Simulation summary

[PBEsol+DMFT] NiTaO4 [I4_1md, tetragonal], V_O^0 (next to 2 Ni and 1 Ta), 36-atom supercell: highest long-lived on-site d-electron moment in the paramagnetic (PM) phase = 1.573 μB, maximum instantaneous local moment of a d shell = 1.739 μB
[HISS] TiNb3C2N2 [I4/mmm, tetragonal], Mo_Nb (next to 2 C and 4 N), substitution level 1/12 (remark: doubtful: the cell isn't fully relaxed): D(E) averaged from about 0.4 eV below to about 0.4 eV above EF = 0.252 states/eV per atom
[HSE06 hybrid DFT] TaPd11Sn4 [Ama2, orthorhombic], distant pair: theoretical E_LUMO − E_HOMO = 0.000 eV
[LDA+U] MnCuO2 [I4_122, tetragonal] (remark: doubtful: it includes the strain energy of another functional's geometry): formation energy referenced to the P42/mmc phases of CuO and MnO = -119.8 meV/atom
[r2SCAN meta-GGA] ScAsSe [Pnma]: formation energy = -1.4 eV atom⁻¹
[HSE06 hybrid DFT] CaLa2Si2 [P4/mbm, tetragonal], V_La^0, 30-atom cell, μi = μi(pure element) (remark: doubtful: it includes the strain energy of another functional's geometry): formation energy = 3.7 eV
[r2SCAN meta-GGA] Y2NiF8 [C2/m, monoclinic], (001) slab, 8.6 Å thick film: highest spin magnetic moment among all atomic sites = 1.757 μB
[HSE06 hybrid DFT] AuPd2InSn2 [P-3m1, trigonal], (10-10) slab, 15.9 Å thick film: D(E) averaged from about 0.2 eV below to about 0.2 eV above EF = 0.390 states/eV per atom
[HSE06+D3] strontium dithionate [R3, rhombohedral]: theoretical band-gap energy = 7.0 eV
[DFT-LDA] IrCuO4 [I4_1md, tetragonal], (110) slab, 6.6 Å thick film: D(E) averaged from about 0.2 eV below to about 0.2 eV above EF = 0.707 states/eV per atom
[PBEsol+D3(BJ)] B5P2AsBi2 [P1, triclinic]: directionally averaged hole effective mass (harmonic mean) = 0.369 m0
[r2SCAN meta-GGA] In4Al2P3As3 [Pmm2, orthorhombic], V_As^0 (site 1 of 3), 24-atom supercell: mean radial displacement of the defect's first coordination shell (positive outward) = -0.169 Å, largest displacement of a host atom = 0.682 Å
[OFR2] Ag3SnSe3 [R-3, rhombohedral]: D(E) averaged from about 0.4 eV below to about 0.4 eV above EF = 0.320 states/eV per atom
[DFT (PBEsol)] FeSeS [P2_1/c, monoclinic], Sb_S, substitution level 1/8 (remark: doubtful): substitution energy E_sub = 1.8 eV
[HSE06 hybrid DFT] CdIn2O4 [I41/amd], Ni substituting for Cd, 1 in 4 (remark: doubtful: it includes the strain energy of another functional's geometry): substitution energy E_sub = 0.7 eV
[r²SCAN+D3(BJ)] Fe2Te [P-3m1, trigonal], In_Fe (10-fold site), substitution level 1/16: substitution energy E_sub = 1.0 eV